Simulation summary

| compound | method | remark | shortest C–Sc bond length between adsorbate and surface [Å] | C–O bond length in the adsorbate [Å] |
|---|---|---|---|---|
| CO on Al/Sc-terminated Al₃Sc(111) | rev-vdW-DF2 | some starts fell apart, so it may be short-lived | 2.23 | 1.15 |